Calculated properties

Compound & Space group & Theory & ρ_calc [g/cc] & Energy relative to competing phases [meV/atom] & Atomisation energy per atom [eV atom⁻¹] \\
\hline
monoclinic BaGe2Ra3 & #11 & r2SCAN+rVV10 & 6.48 & 10 & 3.09 \\